LiCu3TiSe4 [P-43m, #215] / r²SCAN / electronic permittivity by r2SCAN 7.00